Calculated properties

HISS gives a vacant O site with 2 N occupying 2 adjacent O sites, near the amorphous HfO$_{2}$/amorphous In$_{2}$O$_{3}$ interface (1.0 Å into the a-HfO$_{2}$ from interface 1) (remark: one site in one model; one charge is only metastable; involves a charge at which two N have bonded as N2 or its anion; the defect moves or rebonds away from this site; includes a wider rearrangement of the stack; the same calculation in HSE06 missed its lab check) a transition level above valence band of amorphous In2O3 (+3/+2) of 3.05 eV, a transition level above valence band of amorphous In2O3 (+2/+1) of 4.38 eV and a transition level above valence band of amorphous In2O3 (+2/0) of 3.72 eV.
HSE06 gives Ge on La's site next to Ge on La's site in hexagonal La2O3 (P-3m1) (charge +1, spin 1/2, about C1 symmetry) (remark: this charge is never the stable one) a net spin on all the Ge atoms of 0.49 electrons, a net spin on all the La atoms of 0.03 electrons and a net spin on all the O atoms of 0.48 electrons.
r2SCAN predicts that substitutional Al on a Si site at the C54 TiSi$_{2}$(001)/N-terminated wurtzite AlN(000-1) coincidence interface (substituting on the most compressed Si site, one solute atom per 0.79 nm², matched at 4:9 surface cells, rotated by 0.1°, AlN strained by 2.5% and 1.9%, with a the shortest axis and c the longest) (remark: not checked against measurements; an idealized interface, with no sites tried inside the AlN) has a segregation energy from a substitutional site in bulk TiSi2 (negative if bound) of 0.20 eV.
r2SCAN gives substitutional S on the Si site with added H near the Si$_{4}$O$_{5}$N$_{2}$/Si(001) interface (2.9 angstroms inside the silicon from interface 1) (remark: one site in one model; the same calculation in HSE06 missed its lab check) a transition level above valence band of Si (+1/0) of 0.76 eV.
r²SCAN ΔSCF on r²SCAN+rVV10 geometries predicts that a C atom (bonded to 2 H and 2 C; one of 2 alike) of intact adsorbed Ru(EtCp)2 on clean (111) surface of palladium (coverage = 0.95/nm2) (remark: not checked against measurements; partly dissociated, with a bond stretched by over 18%) has a core-level C 1s binding-energy shift (relative to C bonded to 2 H and 2 C in gaseous Ru(EtCp)2, after adding the adsorbate-free surface's work function) of -0.59 eV, an initial-state part of the C 1s shift (relative to C bonded to 2 H and 2 C in gaseous Ru(EtCp)2, after adding the adsorbate-free surface's work function) of 1.59 eV and a final-state (screening) part of the C 1s shift (relative to C bonded to 2 H and 2 C in gaseous Ru(EtCp)2, after adding the adsorbate-free surface's work function) of -2.18 eV.
harmonic transition-state theory on rev-vdW-DF2 predicts that the surface reaction IrCl(CO)$_{3}$(ads) + Al(ads) → Ir(CO)$_{3}$(ads) + AlCl(ads) on Ir(111) bearing 11.6 preadsorbed Al per nm² (simulation cell of 1.03 nm² in the surface plane) (remark: this method missed its lab check on clean surfaces' barriers; the surface itself rearranges; an adsorbed state may be short-lived; it may split as it lands; the layer rearranges into a higher form than its reference, and a lower one may exist; the barrier may be too high, as the path starts above the reactants' lowest state; the search may have missed a lower arrangement of the layer; the path may rise further; only an estimate, as no saddle converged; may be too fast, as any rise to the separated fragments isn't counted) has a log10 of the forward rate constant in s⁻¹ (200 °C, per site at unit coverages) of -3.5, a log10 of the forward rate constant in s⁻¹ (300 °C, per site at unit coverages) of -0.6 and a log10 of the forward rate constant in s⁻¹ (400 °C, per site at unit coverages) of 1.4.
r²SCAN+rVV10//rev-vdW-DF2 predicts that HCHO* dissociation to HCO* and H* on Ru(0001) with 1.9 preadsorbed methylcyclopentadienyl groups per nm² (simulation cell of 1.59 nm² in the surface plane) (remark: the same calculation in rev-vdW-DF2 missed its lab check on clean surfaces' barriers) has an activation barrier from the adsorbed reactant of 0.19 eV.
HISS gives the O-decorated V_N near the interface between Si$_{3}$N$_{4}$ and the polar GaN surfaces (1.4 Å into the GaN from its (0001) gallium-face interface with Si$_{3}$N$_{4}$ (interface 1)) (remark: one site in one model; one charge is only metastable; the same calculation in HSE06 missed its lab check) a transition level above valence band of GaN (+1/-1) of 4.22 eV.
DD-PBE0 on HSE06 geometries predicts that Al on Zr's site next to W on Hf's site in HfZrO4 (Pc) (polar orthorhombic phase, Hf and Zr in alternate (001) planes, charge +2, spin 1/2, about C1 symmetry, nucleus: O with 1 Al at 1.93 Å, 1 Hf at 2.28 Å and 1 Zr at 2.53 Å, with the most spin) has an isotropic ¹⁷O hyperfine coupling a of -44.3 MHz, an axial ¹⁷O hyperfine coupling b (A∥ = a + 2b) of -114 MHz, a quadrupole coupling eQVzz/h of ¹⁷O of -12.1 MHz and a net spin on the atom (in its Voronoi cell) of 0.745 electrons.
r2SCAN gives GaAlAs$_{2}$ in the P-4m2 structure with 3.12% substitution of As by Te (6.8×10²⁰ cm⁻³) (ordered alloy, neutral dopants in a periodic supercell, undoped r2SCAN lattice parameters, without SOC) (remark: the same calculation in HSE06 missed its lab check) a calculated change in the band gap (undoped host with as many electrons in jellium) of -0.003 eV.
r²SCAN ΔSCF gives a Ga atom (neighbours O at 1.83, 1.84 and 1.94 Å; H at 1.54 Å; nearest metal Ga at 2.91 Å; 1.54 Å from the defect) at interstitial H (charge -1; as H on metal; nearest metals Ga at 1.5 Å, Ga at 2.6 Å, Ga at 3.4 Å, Ga at 3.4 Å and Ga at 3.5 Å) in Ga$_{2}$O$_{3}$ (amorphous) (remark: not checked against measurements; a learned potential made the glass; usually not the lowest form at this charge; without the cell's charged background, about 0.2 eV higher per unit of positive charge) a core-level Ga 2p binding-energy shift (relative to its element's mean in the defect-free film) of -0.81 eV.
DD-PBE0 on r²SCAN+rVV10 geometries gives rutile TiO$_{2}$ with 1 Nd_Ti and 1 H_i per 16-f.u. cell (most stable arrangement identified, P1 cell fully relaxed at 0 GPa) (remark: not checked against measurements; the rutile cell is partly reconstructed; the rutile cell can't hold a distortion that may lower it; 4f levels left out) a calculated band gap of 3.21 eV.
ωB97X-D3(BJ) predicts that the gas-phase ligand exchange Ir(Me-amd)(CO)2 + Al(CH3)3 → Ir(CH3)(CO)2 + Al(Me-amd)(CH3)2 (Me-amd: N,N'-dimethylacetamidinate) has a reaction entropy at 298 K and 1 bar of 4.7 J/(mol K) and a zero-point contribution to the reaction enthalpy of 0.3 kJ/mol.
LDA gives a bilayer of α-In2Se3-type In2Te3 (fourfold side down) in AbBcA CaAbC stacking (sites lettered from the bottom, anions in capitals) (remark: not checked against measurements; rough, as the gap is nearly or fully closed; a layer's own planes slip at some shifts, so it may keep its form only by symmetry) an energy relative to AbBcA BcCaB stacking of 27.11 meV per unit cell, an interlayer spacing between the facing atomic planes of 3.068 Å, an electrostatic potential step (vacuum above minus below) of -1447.7 mV, an interlayer shear mode of rigid layers of 11.3 cm-1 and an interlayer breathing mode of rigid layers of 21.2 cm-1.
r2SCAN gives interstitial Be (Be$_{i}$) diffusion in tetragonal WSi$_{2}$ (I4/mmm, No. 139) (remark: not checked against measurements) a migration barrier (along [001]) of 3.03 eV and a upper bound on the migration barrier (in all three dimensions) of 3.34 eV.
rev-vdW-DF2 predicts that Al(CH$_{3}$)$_{3}$* on Rh(111) at an acac precoverage of 1.9 nm⁻² (1.57 nm² cell, acac: acetylacetonate) (remark: this method missed its lab check on clean surfaces; an adsorbed state may be short-lived; the clean surface's cell may differ in width) has a change in adsorption energy from the clean surface (positive if weaker) of 0.28 eV.